Computed values

CuAlS2 (R3m) | DFT (PBEsol) | formation enthalpy -0.7 eV atom⁻¹